- 3C-SiC in F-43m, Si_C center, μ_tot(q = +1) = 1 μB, μ_tot(q = 0) = 0 μB: HSE (remark: such values missed their lab check) emission FWHM at 0 K for electron capture in charge state +1 0.42 eV
- Si, (Te_Si–Sn_Si) defect complex, μ_tot(q = +1) = 1 μB, μ_tot(q = 0) = 0 μB: HISS (remark: depends on the cell's size; such values missed their lab check) emission FWHM at 0 K for electron capture in charge state +1 0.04 eV, PL FWHM (0 K, hole capture, initial charge 0) 0.05 eV
- monoclinic ZrO2 in P2_1/c, C_O center, O site with 3 Zr ligands, mean bond length 2.09 Å, net spin moment 1 μB when the charge is +1 and 0 μB when it is 0, metastable geometry at charge 0: r²SCAN (remark: one charge is never the lowest (negative U); the host also self-traps holes; such values missed their lab check) PL FWHM (0 K, hole capture, initial charge 0) 0.55 eV
- monoclinic HfO2 in P2_1/c, (V_O–N_O) defect complex, at O sites with 3 Hf neighbors (average 2.08 Å) and 3 Hf neighbors (average 2.08 Å), spin moment 1 μB in the +2 charge state and 0 μB in the +1 charge state, with the +1 charge state in a metastable structure: HSE (remark: one charge is never the lowest (negative U); the host also self-traps holes; such values missed their lab check) PL FWHM (0 K, hole capture, initial charge +1) 0.52 eV
- α-quartz SiO2, (C_O–As_Si) defect complex, μ_tot(q = +1) = 0 μB, μ_tot(q = 0) = 1 μB: HISS (remark: it has rearranged away from the named sites; the same atoms are lower as another defect; such values missed their lab check) emission FWHM at 0 K for electron capture in charge state +1 0.68 eV, PL FWHM (0 K, hole capture, initial charge 0) 0.68 eV
- rutile TiO2, Tc_Ti center, μ_tot(q = 0) = 3 μB, μ_tot(q = -1) = 2 μB: HSE (remark: depends on the cell's size; the host also self-traps holes; such values missed their lab check) PL FWHM (0 K, hole capture, initial charge -1) 0.50 eV
- α-Al2O3 in R-3c, interstitial Cu, net spin 1 μB at charge +2 and 0 μB at charge +1: r²SCAN (remark: such values missed their lab check) emission FWHM at 0 K for electron capture in charge state +2 0.79 eV